Simulation summary

hydroxylated α-cristobalite SiO2(101) (single silanols, 4.9 OH/nm²), C atom (in C4H11O2Si; bonded to 3 H and C; one of 2 alike) of the adsorbed product of the step O-Si(OEt)3* → O-SiH(OEt)2* + MeCH=O (earlier: Si(OEt)4 binds at O-H and loses OEt as EtOH), surface coverage 0.61 nm⁻²; r2SCAN on r2SCAN+rVV10 geometries (remark: the product may have lower forms); Bader charge of C (ground state) 0.02 e; Bader charge of C (with the core hole, counting its charge) -1.08 e; adsorbate's gain of Bader electrons with the core hole (which overstates the charge transfer) 0.06; range of the initial-state C 1s shifts over the like atoms (highest less lowest) 0.06 eV